Simulation summary

HSE06 ΔSCF on r2SCAN geometries gives an O atom (neighbours Zn at 1.90 Å (which has 5 O), Zn at 1.96 Å (4 O), In at 2.11 Å (6 O), In at 2.33 Å (5 O); 2.55 Å from the defect) at an O vacancy holding two H (charge 0; as two H on metals; the missing O was bonded to 1 In, 2 Ga and 1 Zn; nearest metals Zn at 1.9 Å, Ga at 2.0 Å, In at 2.2 Å, Ga at 3.0 Å and Ga at 3.2 Å) in amorphous In-Ga-Zn oxide (In:Ga:Zn = 1:2:1) (remark: not checked against measurements; a learned potential made the glass; includes a lasting rearrangement of the glass) an oxygen 1s core-level binding energy minus its mean value in the film without defects of -0.84 eV.
r2SCAN + transition-state theory gives V_O in a-Ga-Zn-O (Ga:Zn = 1:2) (number of atoms: 156, sample index: 6) (remark: a learned potential made the glass; not checked against measurements) an activation energy for defect diffusion (charge +2, 100–400 °C) of 1.12 eV and a log D$_{0}$ (base 10, D$_{0}$ in cm²/s) from the Arrhenius relation D = D$_{0}$ exp(-E$_{a}$/kT), q = +2, 100 to 400 °C of -1.2.
ωB97M-V//ωB97X-D3(BJ) predicts that gaseous LaCl(NMe2) (name: chloro(dimethylamido)lanthanum) (remark: not checked against measurements) has an adiabatic electron affinity EA_ad of 0.86 eV.
r2SCAN+rVV10 predicts that a trivalent silicon defect bonded to three oxygen atoms near the interface of SiO$_{2}$ on the polar faces of 4H-SiC (4.6 Å into the amorphous SiO2 from interface 1, the Si face, (0001), of 4H-SiC against SiO2, total charge 0, reaction: Si-H + HCl → Si-Cl + H2) (remark: one path at one site in one model; not checked against measurements) has a ΔE‡ (forward) of 1.53 eV.